DFT results

6H-cadmium diiodide [P3m1] by PBE+D3(BJ) -> energy relative to the R3m structure -1.29 meV/atom
3C-SiC [F-43m] by GGA-PBE -> energy relative to the R3m structure 0.12 meV/atom
rocksalt germanium(II) selenide [Fm-3m] by PET-OMAD-S (machine-learned potential) -> energy relative to the R3m structure 7.70 meV/atom
4H-GeC [P63mc], started as P63mc by GGA-PBEsol -> energy relative to the R3m structure 0.14 meV/atom
ordered Cd0.5Zn0.5S [P-4m2] by PET-OMAD-S (machine-learned potential) -> energy relative to the R3m structure -14.97 meV/atom
cubic strontium titanium oxide by WC (remark: doubtful: it includes the strain energy of another functional's geometry) -> energy relative to the R3m structure -2.93 meV/atom
ReTe2 [Pa-3] by SevenNet-0 (machine-learned potential) (remark: doubtful: it includes the strain energy of another functional's geometry) -> energy relative to the R3m structure 88.45 meV/atom
BiSb [Fm-3m] by PET-OMat-S (machine-learned potential) -> energy relative to the R3m structure 47.07 meV/atom
lithium metaniobate (LiNbO3) [P4mm] by MACE-MPA-0 (machine-learned potential) -> energy relative to the R3m structure -31.20 meV/atom
sederholmite (nickel monoselenide) by r²SCAN (remark: doubtful: it includes the strain energy of another functional's geometry) -> energy relative to the R3m structure 71.19 meV/atom
gallium monoselenide (GaSe) [P63/mmc] by MACE-MPA-0 (machine-learned potential) (remark: doubtful: it includes the strain energy of another functional's geometry) -> energy relative to the R3m structure 260.9 meV/atom
CuAsSe2 [I-42d] by PET-OMAD-S (machine-learned potential) -> energy relative to the R3m structure -13.35 meV/atom
GST-124 (GeSb2Te4) [I-4m2] by DFT-LDA -> energy relative to the R3m structure 126.5 meV/atom
ordered Si0.5Sn0.5 [P63mc] by GGA-PBE -> energy relative to the R3m structure -29.30 meV/atom
NaVS2 [P-3m1] by MACE-MPA-0 (machine-learned potential) -> energy relative to the R3m structure -8.90 meV/atom
PbTiO3 [Amm2] by MACE-MPA-0 (machine-learned potential) -> energy relative to the R3m structure -1.52 meV/atom